Simulation summary

monoclinic hafnia (space group #14), N substituting for O neighboring N substituting for O, charge +1, spin 1/2, on the O site with 3 Hf at a mean 2.08 Å and the O site with 3 Hf at a mean 2.08 Å, about C1 symmetry, nucleus: O with 3 Hf at 2.05 to 2.11 Å, 2.72 Å from the atom with the most spin | HSE06 | site-projected net spin of p character (PAW sphere): 0.015 electrons
α-quartz silica, Al substituting for Si neighboring C substituting for Si, charge 0, spin 1/2, about C1 symmetry, nucleus: O with 1 Si at 1.66 Å, with the most spin | HSE06 | site-projected net spin of p character (PAW sphere): 0.721 electrons